DFT results

Al(CH3)2Cl adsorbed on Al-terminated θ-CuAl2(001) was studied in rev-vdW-DF2, where its shortest aluminum-aluminum bond from adsorbate to surface equals 2.82 angstrom, its minimum adsorbate–surface Cl–Al distance equals 2.39 angstrom, its d_Al–C of the adsorbed species equals 1.98 angstrom and its d_Al–Cl of the adsorbed species equals 2.33 angstrom.